Calculated properties

Experimentally, ZrSi (FeB type, Pnma) has a formation enthalpy of -37 kcal/mol (298 K).
Task: estimate the DFT (r2SCAN) result for zirconium monosilicide in Cmcm (remark: doubtful: it includes the strain energy of another functional's geometry).
Answer: ΔE$_{f}$ -0.55 eV/atom

Q: What does HSE06@PBE give for a sheet of Ga6Te3Se2S (remark: doubtful)?
A: The E$_{vac}$ − E$_{CBM}$ is 3.81 eV.

Task: estimate the RPBE result for Cd$_{3}$PBi in Cmme (remark: doubtful).
Answer: density of states N(E) averaged over approximately E$_{F}$ ± 0.2 eV 0.372 states/eV per atom

Q: What does DFT (r2SCAN) give for a 2D sheet of TiSSe?
A: The density of states N(E) averaged over approximately E$_{F}$ ± 0.2 eV is 0.200 states/eV per atom.